## C6H7ClN2O2 in P-1, No. 2
r²SCAN+rVV10 shifted to the HSE06 gap results
onset of direct absorption at 1 per μm: 4.12 eV
theoretical onset above band gap: 0.11 eV
onset of direct absorption at 10 per μm: 4.15 eV
direct absorption at 589 nm: 0.00 per μm
efficiency of an ideal solar cell 0.5 μm thick by direct absorption: 0.0 %